First-principles data

## Ge₂SbGaTe₅ (P3m1, no. 156)
PET-OMat-S (machine-learned potential) results
remark: doubtful: it includes the strain energy of another functional's geometry
formation energy: -0.12 eV per atom

## AuCdSn₂ (P-6m2, no. 187), ordered, space group P-6m2, 75% unlike pairs
PET-OMAD-S (machine-learned potential) results
formation energy: -0.09 eV per atom

## MgH2TeO5 (C2/c)
PW91 results
remark: doubtful: it includes the strain energy of another functional's geometry
formation energy: -1.37 eV per atom

## Fe₅Co₄Mn (P4/mmm, no. 123)
DFT (LDA) results
formation energy: 0.05 eV per atom

## PbSi₅C₆ (P3m1, no. 156)
PET-MAD-S 1.6 (machine-learned potential) results
formation energy: 0.12 eV per atom

## Ag₂Bi (P6/mmm, no. 191)
MACE-MPA-0 (machine-learned potential) results
formation energy: 0.10 eV per atom

## ordered PtPdGe₀.₅Sn₀.₅ (Pmmm, no. 47)
SevenNet-l3i5 (machine-learned potential) results
formation energy: -0.41 eV per atom

## t-barium tetrafluorostannate
rev-vdW-DF2 results
formation energy: -3.23 eV per atom

## Na₂ClF (P4/mmm, no. 123)
DFT-PBE results
formation energy: -2.16 eV per atom

## ordered AlP₀.₅As₀.₅ (P3m1, no. 156)
DFT-PBEsol results
formation energy: -0.49 eV per atom

## HfTaCN (R3m, no. 160)
MACE-MPA-0 (machine-learned potential) results
formation energy: -1.19 eV per atom

## ScAl3B2N6 (Cm)
DFT (LDA) results
remark: doubtful: it includes the strain energy of another functional's geometry
formation energy: -1.24 eV per atom

## cesium hexafluoroarsenate (R-3, no. 148)
DFT-r2SCAN results
formation energy: -2.67 eV per atom

## ErCrPb (P-62m, no. 189)
DFT-PBE results
formation energy: 0.06 eV per atom

## Cd2ZnS2Se (Imm2)
DFT-PBE results
remark: doubtful: it includes the strain energy of another functional's geometry
formation energy: -0.68 eV per atom

## In₂GaTe₃ (Immm, no. 71)
DFT-PBE results
formation energy: -0.27 eV per atom

## LuGaGe (Imma, no. 74)
revPBE+D3(BJ) results
remark: doubtful: it includes the strain energy of another functional's geometry
formation energy: -0.50 eV per atom

## Ca2BiTaO6 (Pmm2)
TPSS results
remark: doubtful: it includes the strain energy of another functional's geometry
formation energy: -2.42 eV per atom

## PbTaCSn (P3m1, no. 156)
DFT (LDA) results
remark: doubtful: it includes the strain energy of another functional's geometry
formation energy: 0.60 eV per atom

## ordered In₀.₅Ga₁.₅O₃ (Cm, no. 8)
SevenNet-l3i5 (machine-learned potential) results
formation energy: -1.69 eV per atom

## ZnB₄In (Pmmm, no. 47)
TPSS results
remark: doubtful: it includes the strain energy of another functional's geometry
formation energy: 0.43 eV per atom

## ZrNbAu2 (Amm2)
PET-OMat-S (machine-learned potential) results
formation energy: -0.25 eV per atom

## WTaTe₄ (P-6m2, no. 187)
DFT-r2SCAN results
remark: doubtful: it includes the strain energy of another functional's geometry
formation energy: -0.24 eV per atom

## Au₅CuSn₆ (P-3m1, no. 164)
DFT-PBEsol results
formation energy: -0.20 eV per atom

## Mn₃Ni₃BiP₂ (P-6, no. 174)
SevenNet-l3i5 (machine-learned potential) results
formation energy: -0.28 eV per atom

## BiSbSeTe2, sheet
WC results
formation energy: -0.20 eV per atom

## SbBAs2 (P-3m1)
DFT (LDA) results
formation energy: 0.27 eV per atom

## Fe₄Co₅Ni (Cmmm, no. 65)
DFT-PBEsol results
formation energy: 0.03 eV per atom

## ordered Ga₀.₇₅Al₀.₂₅As₀.₂₅Sb₀.₇₅ (P3m1, no. 156)
DFT (LDA) results
remark: doubtful: it includes the strain energy of another functional's geometry
formation energy: -0.13 eV per atom

## Li₁₃Al₅ (P-3m1, no. 164)
r2SCAN+SOC results
remark: doubtful: it includes the strain energy of another functional's geometry
formation energy: -0.11 eV per atom

## ordered CaTe₀.₇₅Se₀.₂₅ (Pm-3m, no. 221)
RPBE results
remark: doubtful: it includes the strain energy of another functional's geometry
formation energy: -1.66 eV per atom

## ErCoGa (Pnma, no. 62)
DFT-PBE results
formation energy: -0.49 eV per atom